With r2SCAN meta-GGA, we obtain for CsCl-type MnZn a mean Bader basin volume (Mn) of 13.2 Å³ and a mean Bader basin volume (Zn) of 15.0 Å³.